Calculations on a Zn atom (bonded to 4 O; to 3 O without the defect; 3.94 Å from the defect) at an O vacancy with one H 3.9 Å away (charge -1; as H on metal; the missing O was bonded to 3 Ga; the metals nearest to the vacant site are Ga at 1.3 Å, Ga at 1.5 Å, Zn at 1.8 Å, Zn at 3.2 Å and Zn at 3.3 Å) in Ga-Zn-O in the amorphous phase (Ga:Zn at. ratio 1:1) with HSE06 on r2SCAN geometries (remark: such values missed their lab check; a learned potential made the glass; metals trap two of the electrons) yield a C_Q(⁶⁷Zn) of 32.2 MHz. With r2SCAN on HSE06 geometries, we obtain for C on O's site next to La on Hf's site in monoclinic HfO2 (P21/c) (charge 0, spin 1/2, on the O site with 4 Hf at a mean 2.20 Å, about C1 symmetry, nucleus: C with 1 O at 1.40 Å, 3 Hf at 2.13 to 2.49 Å and 1 La at 2.56 Å, part of the defect and with the most spin) a net spin within the atom's Voronoi cell of 0.589 electrons. Calculations on a nearest-neighbor Y_Hf–Sc_Hf pair in ordered Hf0.5Zr0.5O2 (Pc) (ferroelectric orthorhombic phase with alternating (001) planes of Hf and Zr, q = 0) with r2SCAN meta-GGA (remark: such values missed their lab check) yield an initial-state O 1s BE shift vs. pristine bulk (one atom, 1.3 Å from defect center) of -0.34 eV, an initial-state O 1s BE shift vs. pristine bulk (one atom, 1.4 Å from defect center) of -0.45 eV, an initial-state O 1s BE shift vs. pristine bulk (one atom, 2.5 Å from defect center) of -0.11 eV, an initial-state O 1s BE shift vs. pristine bulk (one atom, 2.8 Å from defect center) of -0.38 eV, an initial-state O 1s BE shift vs. pristine bulk (one atom, 2.9 Å from defect center) of -0.26 eV and an initial-state O 1s core-level binding-energy shift relative to the perfect crystal (single atom 3.0 Å from the defect center, lower value of the 2 inequivalent sites at that distance) of -0.25 eV. With PBE0-D3(BJ)//ωB97X-D3(BJ), we obtain for the gas-phase dissociation CoCl2(thf) → CoCl(thf) + Cl (thf: tetrahydrofuran) (remark: not checked against measurements) a bond strength (BDE, 0 K) of 3.89 eV. Calculations on the O-decorated V_N near the interface between SiO2 and the polar Al0.25Ga0.75N surfaces (1.3 Å inside Al0.25Ga0.75N from interface 1, where its (0001) metal face meets SiO2) with HSE06 hybrid DFT (remark: one site in one model) yield a net spin magnetic moment in charge state -1 of 0.00 μB, a closest-neighbor bond length of the O atom, to Al, charge state -1 of 1.853 Å and an IAO charge of the O atom, charge state -1 of -0.78 e. With transition-state theory on RPBE//r2SCAN+rVV10, we obtain for the reaction Si3H8(g) → Si2H5* + SiH3* (dissociative adsorption) at two neighbouring top atoms (bare Si and bare Si) on otherwise H-covered Si(111) (1.15 nm² cell) (remark: r2SCAN+rVV10 missed its lab check on barriers; a lower path may exist) a log10 of the rate in s⁻¹ per unoccupied site for gas-phase reactant at 1 Torr crossing the barrier at 400 °C of -5.8, a log10 of the rate in s⁻¹ per unoccupied site for gas-phase reactant at 1 Torr crossing the barrier at 600 °C of -4.1, a log10 of the rate in s⁻¹ per unoccupied site for gas-phase reactant at 1 Torr crossing the barrier at 800 °C of -3.1 and a log10 of the rate in s⁻¹ per unoccupied site for gas-phase reactant at 1 Torr crossing the barrier at 1000 °C of -2.3. Calculations on the (010) 180° domain wall in orthorhombic Pca21 Hf0.250Zr0.750O2 (Pbca-type wall with reversal of the tetragonal pattern, polar layer facing polar layer, one random supercell of 168 sites) with PBEsol on r2SCAN+rVV10 geometries (remark: not checked against measurements) yield a domain wall energy density of -21 mJ/m² and a mean domain wall migration barrier (flat wall, one step, oxygen staying in its cation tetrahedron) of 503 mJ/m². Calculations on volume diffusion of titanium in ruthenium with r2SCAN meta-GGA (remark: this method missed its lab check) yield a relative energy of substitutional Ti, referenced to the most stable Ti state there of 0.00 eV and an energy of substitutional Ti paired with an Ru-site vacancy, relative to the lowest-energy Ti state there of 2.77 eV. Calculations on an O atom (in CO; bonded to C) of reacted W(CO)6 (split into C5O5W (on Cu) and CO (on Cu)) on adsorbate-free Cu (100) facet (coverage = 0.99/nm2) with r2SCAN+rVV10 (remark: other products may be lower) yield a length of the O–C bond of 1.19 Å and a vertical position with respect to the top non-H surface atom prior to adsorption of 2.4 Å. With harmonic transition-state theory on rev-vdW-DF2, we obtain for the reaction Ru(tmm)(CO)3* → Ru(CH2C(CH)CH2)(CO)3* + H* on Al-terminated RuAl(100) precovered with 3.1 CH3CH(CH2)CH3 per nm² (1.61 nm² cell, tmm: trimethylenemethane) (remark: this method missed its lab check on clean surfaces' barriers; may be too fast, as any rise to the separated fragments isn't counted) a log10(k1/s⁻¹), forward step, T = 200 °C of -0.4, a log10(k1/s⁻¹), forward step, T = 300 °C of 1.8, a log10(k1/s⁻¹), forward step, T = 400 °C of 3.4 and a decadic logarithm of the reactive sticking coefficient at 300 °C in the absence of blocking by the layer of -7.9. With HSE06 hybrid DFT, we obtain for a nearest-neighbor Si_Al–Hf_Al pair in w-aluminum nitride (lowest-energy structure taken separately for each charge) (remark: not checked against measurements) a lowest of the three principal elastic dipole components, charge +1, Fermi level pinned to the VBM (positive = lattice dilation) of 3.2 eV, a middle eigenvalue of the elastic dipole tensor, charge state +1, EF at the valence band maximum (positive for lattice expansion) of 8.2 eV and a largest elastic dipole eigenvalue at charge +1, Fermi energy at the valence-band maximum (positive if the lattice expands) of 9.7 eV. Calculations on Te-substituted InN (P63mc, N-site dopant fraction 6.25%, dopant concentration 2.0×10²¹ cm⁻³) (regularly spaced neutral dopants, constrained to the pristine r2SCAN cell, no SO coupling) with HSE06 on r2SCAN geometries (remark: not checked against measurements) yield a M_rms·V_cell for dopant scattering of electrons (q = 0.55 Å⁻¹, states 1.44 eV from Ec) of 89 eV Å³. With binary-encounter-Bethe (BEB) theory on Hartree-Fock orbitals with an ωB97M-V threshold, we obtain for gaseous Ti(C5Me5)H3 (name: trihydrido(pentamethylcyclopentadienyl)titanium) (remark: not checked against measurements) a total electron-impact ionization cross section at 10 eV of 0.574 Å², a total electron-impact ionization cross section at 12 eV of 1.65 Å², a total electron-impact ionization cross section at 15 eV of 4.01 Å², a total electron-impact ionization cross section at 20 eV of 10.0 Å², a total electron-impact ionization cross section at 30 eV of 18.9 Å² and a total electron-impact ionization cross section at 50 eV of 26.3 Å². Calculations on the point defect Cu_Si in Ni3Si (trinickel silicide) (Pm-3m) (rich limits from the elemental reference phases or the onset of spontaneous vacancy formation, neglecting secondary compound phases) with PBEsol on r2SCAN geometries (remark: not checked against measurements) yield a solution energy of Cu under Ni-rich conditions, relative to bulk Cu of 0.43 eV and a solution energy of Cu under Si-rich conditions, relative to bulk Cu of 2.55 eV. Calculations on N2H4* dissociation to 2 NH2* on the Mo(110) surface covered with 2.7 N(CH3)2 per nm² (surface cell area 1.12 nm²) with RPBE//rev-vdW-DF2 (remark: any barrier to entering the layer is left out) yield a transition-state energy relative to the gas-phase reactant of -0.28 eV. Calculations on interstitial O near a-SiO2 on a-InGaZnO4, model 2 (5.2 Å inside a-InGaZnO4 from interface 2, coordinated by 1 O (q = +2) or by 1 Si and 2 Zn (q = -2)) with HSE06 hybrid DFT (remark: one site in one model; the glass itself may hold the carrier; its depth differs with its charge; this method missed its lab check; includes rebonding) yield a vertical defect level above the valence band edge of amorphous InGaZnO4, charge state +2 to +1 of 2.85 eV, an energy gained by relaxing the defect in charge state +1 from the geometry of charge state +2 of 2.21 eV and an offset ΔQ of the potential energy minima in the configuration coordinate diagram, +2/+1 of 7.0 amu^½ Å.